With harmonic transition-state theory on rev-vdW-DF2, we obtain for the reaction Zr(CH3O)(MeCp)2(CH3)* → Zr(cyclo[C(CH3)CHCCHCH])(CH3O)(MeCp)(CH3)* + H* on Al-terminated D023-ZrAl3(110) (remark: this method missed its lab check on barriers) a log10(k$_f$/s⁻¹) at 200 °C of 5.1, a log10(k$_f$/s⁻¹) at 300 °C of 6.5, a log10(k$_f$/s⁻¹) at 400 °C of 7.5, a 300 °C reverse rate constant per site at unit coverages, log10(k/s⁻¹) of 2.1 and a log10 of the reactive sticking coefficient at 300 °C of -2.7.
With RPBE//rev-vdW-DF2, we obtain for CH$_3$C(CH$_3$)N(ads) → CH$_3$CCH$_3$(ads) + N(ads) on Al-terminated Ni$_2$Al$_3$(10-11) (remark: not checked against measurements) a Δ$_r$E for separately adsorbed species of -0.93 eV.